Simulation summary

When N_{C}^{0} in Ta2Nb2CN3 (P3m1, no. 156) (32-atom cell) is calculated with PBE, the average outward breathing displacement of the defect's nearest neighbours is 0.014 Å and the maximum change in position of a host atom is 0.017 Å.
We ran r2SCAN+D3(BJ) on V_{Se}^{0} (next to 3 Zr) in HfZrSe2Te2 (P3m1, no. 156) (24-atom cell) and found that its average outward breathing displacement of the defect's nearest neighbours is 0.054 Å and its maximum change in position of a host atom is 0.055 Å.
We ran r2SCAN on Si_{Sn}^{0} in Si2GeSn (P3m1, no. 156) (36-atom cell) and found that its average outward breathing displacement of the defect's nearest neighbours is -0.173 Å and its maximum change in position of a host atom is 0.178 Å.
We ran PBE on V_{S}^{0} in zinc-blende ZnS (32-atom cell) and found that its average outward breathing displacement of the defect's nearest neighbours is -0.244 Å and its maximum change in position of a host atom is 0.472 Å.
We ran r2SCAN on a neutral N vacancy (next to 5 Ti and 1 Zr) in ZrTi2N3 (I4/mmm) (30-atom cell) and found that its average outward breathing displacement of the defect's nearest neighbours is 0.096 Å and its maximum change in position of a host atom is 0.114 Å.
We ran r2SCAN on V_{N}^{0} (next to 6 Sc) in ScAlN2 (R-3m, no. 166) (32-atom cell) and found that its average outward breathing displacement of the defect's nearest neighbours is 0.042 Å and its maximum change in position of a host atom is 0.043 Å.
When V_{Al}^{0} (site 4 of 4) in Al4P3Sb (R3m, no. 160) (32-atom cell) is calculated with PBE, the average outward breathing displacement of the defect's nearest neighbours is -0.061 Å and the maximum change in position of a host atom is 0.173 Å.
We ran PBE+D3(BJ) on V_{S}^{0} (next to 3 Zr) in ZrMoS4 (P-6m2, no. 187) (24-atom cell) and found that its average outward breathing displacement of the defect's nearest neighbours is 0.160 Å and its maximum change in position of a host atom is 0.350 Å.
We ran PBEsol on a neutral Al vacancy (site 4 of 4) in GaAl2N3 (P3m1) (48-atom cell) and found that its average outward breathing displacement of the defect's nearest neighbours is 0.214 Å and its maximum change in position of a host atom is 0.249 Å.
We ran PBE on Pt_{Ni}^{0} in PtNi2 (P-3m1, no. 164) (27-atom cell) and found that its average outward breathing displacement of the defect's nearest neighbours is 0.040 Å and its maximum change in position of a host atom is 0.088 Å.
We ran LDA on V_{O}^{0} (site 2 of 4) in HfZrO4 (Pc, no. 7) (24-atom cell) and found that its average outward breathing displacement of the defect's nearest neighbours is 0.003 Å and its maximum change in position of a host atom is 0.053 Å.
When V_{As}^{0} (next to 1 Al and 3 Ga) in GaAlAs2 (P3m1, no. 156) (under +2.4% of biaxial strain in the (0001) plane, 32-atom cell) is calculated with PBE, the average outward breathing displacement of the defect's nearest neighbours is -0.117 Å and the maximum change in position of a host atom is 0.444 Å.
When V_{O}^{0} in BaZnBO3F (P-6, no. 174) (28-atom cell) is calculated with PBE, the average outward breathing displacement of the defect's nearest neighbours is -0.186 Å and the maximum change in position of a host atom is 0.418 Å.
When V_{Sc}^{0} in ScCu3Se3 (R-3, no. 148) (28-atom cell) is calculated with PBEsol, the average outward breathing displacement of the defect's nearest neighbours is -0.064 Å and the maximum change in position of a host atom is 0.161 Å.
When V_{Si}^{0} (next to 3 Ge and 1 Si) in Si3Ge5 (Pmm2, no. 25) (under +0.75% of biaxial strain in the (100) plane ({110} on the underlying cubic axes), 32-atom cell) is calculated with PBEsol, the average outward breathing displacement of the defect's nearest neighbours is -0.221 Å and the maximum change in position of a host atom is 0.274 Å.
We ran PBE+D3(BJ) on V_{Mo}^{0} in WMoSe4 (P-6m2, no. 187) (under +0.75% of biaxial strain in the (0001) plane, 24-atom cell) and found that its average outward breathing displacement of the defect's nearest neighbours is -0.061 Å and its maximum change in position of a host atom is 0.061 Å.